First-principles data

With transition-state theory on r2SCAN+rVV10, we obtain for a single Fe adatom at a close-packed step on the Ir(100) surface (remark: this method missed its lab check on barriers; the prefactor is assumed, and may be tenfold off) a step-down rate per path via exchange with a step-edge atom at 25 °C of 3.6e-16 s⁻¹, a step-down rate per path via exchange with a step-edge atom at 100 °C of 1.6e-10 s⁻¹, a step-down rate per path via exchange with a step-edge atom at 250 °C of 0.00043 s⁻¹ and a step-down rate per path via exchange with a step-edge atom at 400 °C of 1.6 s⁻¹.
With transition-state theory on r2SCAN+rVV10 with PBEsol's prefactor, we obtain for an isolated Cu adatom at the A-type step (square microfacet) of Zr(0001) (remark: this method missed its lab check on barriers; the slab's magnetism may be an artefact; the prefactor is assumed, and may be tenfold off) a step-down rate per path via exchange with a step-edge atom at 25 °C of 2.1e+06 s⁻¹, a step-down rate per path via exchange with a step-edge atom at 100 °C of 3.3e+07 s⁻¹, a step-down rate per path via exchange with a step-edge atom at 250 °C of 7.7e+08 s⁻¹ and a step-down rate per path via exchange with a step-edge atom at 400 °C of 4.3e+09 s⁻¹.
With transition-state theory on r2SCAN+rVV10 with RPBE's prefactor, we obtain for an isolated Hf adatom at the A-type step (square microfacet) of Ni(111) (remark: this method missed its lab check on barriers; the prefactor is assumed, and may be tenfold off) a step-down rate per path via exchange with a step-edge atom at 25 °C of 6.4e+08 s⁻¹, a step-down rate per path via exchange with a step-edge atom at 100 °C of 3.1e+09 s⁻¹, a step-down rate per path via exchange with a step-edge atom at 250 °C of 1.9e+10 s⁻¹ and a step-down rate per path via exchange with a step-edge atom at 400 °C of 5.1e+10 s⁻¹.
Calculations on an isolated Mn atom adsorbed at the B-type ledge of Pd(111) (triangular microfacet geometry) with transition-state theory on r2SCAN+rVV10 with PBEsol's prefactor (remark: this method missed its lab check on barriers; the slab's magnetism may be an artefact; the prefactor is assumed, and may be tenfold off) yield a step-down rate per path via exchange with a step-edge atom at 25 °C of 3e+08 s⁻¹, a step-down rate per path via exchange with a step-edge atom at 100 °C of 1.8e+09 s⁻¹, a step-down rate per path via exchange with a step-edge atom at 250 °C of 1.4e+10 s⁻¹ and a step-down rate per path via exchange with a step-edge atom at 400 °C of 4.4e+10 s⁻¹.
With transition-state theory on r2SCAN+rVV10, we obtain for a single Zr adatom at a close-packed step on the Pt(100) surface (remark: this method missed its lab check on barriers; the adatom is metastable, as it's lower once it enters or rearranges the surface; the program warned about an electronic state; the prefactor is assumed, and may be tenfold off) a step-down rate per path via exchange with a step-edge atom at 25 °C of 36000 s⁻¹, a step-down rate per path via exchange with a step-edge atom at 100 °C of 1.4e+06 s⁻¹, a step-down rate per path via exchange with a step-edge atom at 250 °C of 9.2e+07 s⁻¹ and a step-down rate per path via exchange with a step-edge atom at 400 °C of 9.3e+08 s⁻¹.
With transition-state theory on RPBE with PBEsol's prefactor, we obtain for a single W adatom at a close-packed step on the V(110) surface (remark: the same calculation in r2SCAN+rVV10 missed its lab check on barriers; the adatom is metastable, as it's lower once it enters or rearranges the surface; the prefactor is assumed, and may be tenfold off; only a scale, as the barrier is under 3 kT) a step-down rate per path via exchange with a step-edge atom at 25 °C of 1.3e+11 s⁻¹, a step-down rate per path via exchange with a step-edge atom at 100 °C of 2.2e+11 s⁻¹, a step-down rate per path via exchange with a step-edge atom at 250 °C of 3.9e+11 s⁻¹ and a step-down rate per path via exchange with a step-edge atom at 400 °C of 5.3e+11 s⁻¹.